DFT results

[LDA] trigonal cesium lithium indium chloride (Cs₂LiInCl₆) [P-3m1, no. 164]: direction-averaged optical dielectric constant = 2.961, mean long-wavelength refractive index = 1.721, birefringence (n_e − n_o) = 0.011